NdNiSi2 (space group Cmcm, orthorhombic) by r²SCAN => Tc for a Coulomb pseudopotential of 0.10 with 4f moments neglected 0.79 K, Tc for a Coulomb pseudopotential of 0.16 with 4f moments neglected 0.00 K
PdSe2 (space group C2/c), holes by HSE06 with spin–orbit coupling => largest ratio of power factor to scattering time at room temperature 42 ×10¹⁰ W/(m K² s), largest ratio of power factor to scattering time at 600 K 98 ×10¹⁰ W/(m K² s), largest ratio of power factor to scattering time at 900 K 140 ×10¹⁰ W/(m K² s)
InGaTeO6 (space group P-31c) by r²SCAN => F_vib(50 K) 74 meV per atom, F_vib(100 K) 72 meV per atom, F_vib(200 K) 65 meV per atom, F_vib(298 K) 51 meV per atom, F_vib(600 K) -27 meV per atom, F_vib(1000 K) -185 meV per atom
Rb2LiAlBi2 (space group Ibam), electrons by r2SCAN with spin–orbit coupling (remark: The undoped crystal's own electrons and holes change the coefficient by 10 μV/K or more up to 10¹⁸ per cm³ at 600 K and up to 10¹⁹ at 900 K, and the second set's often at heavier doping and lower temperature too. Those values hang on the gap, and on giving electrons and holes the same relaxation time. r2SCAN usually makes a gap too narrow. HSE06 gives these bands a gap of 0.55 eV) => largest ratio of power factor to scattering time at room temperature 26 ×10¹⁰ W/(m K² s), largest ratio of power factor to scattering time at 600 K 51 ×10¹⁰ W/(m K² s), largest ratio of power factor to scattering time at 900 K 64 ×10¹⁰ W/(m K² s)
CaMgSi2O6 (space group C2/c, monoclinic) by r²SCAN => Frohlich constant for electrons 2.36, polaron binding energy E_pol (electron) 170 meV, electron-polaron mass m_pol 0.77 m0, average ħω_LO 70 meV
CaAlSiN3 (space group P21, monoclinic) by r²SCAN (remark: signs depend on the cell's orientation) => piezoelectric strain tensor component d34 6.5 pC/N, piezoelectric strain tensor component d36 1.0 pC/N
V3O7 (space group C2/c, monoclinic) by r2SCAN+U => averaged V self-IFC 566 N/m, averaged O self-IFC 260 N/m
LaSF (space group P63/mmc, hexagonal) by r²SCAN => F_vib(50 K) 37 meV per atom, F_vib(100 K) 34 meV per atom, F_vib(200 K) 17 meV per atom, F_vib(298 K) -9 meV per atom, F_vib(600 K) -132 meV per atom, F_vib(1000 K) -354 meV per atom